At the DFT-r2SCAN level, YTi17Ir18 in P4/mmm shows a computed energy band gap of 0.00 eV.